When CHCHCHC(ads) on N-precovered Ir(111) with an N areal density of 3.9 × 10^14 cm⁻² (in-plane cell area 1.03 nm²) is calculated with rev-vdW-DF2, the shortest C-Ir distance (adsorbate C, surface Ir) is 1.96 angstrom, the longest C-C bond length in the adsorbate is 1.47 angstrom and the largest C-H bond length inside the adsorbate is 1.10 angstrom.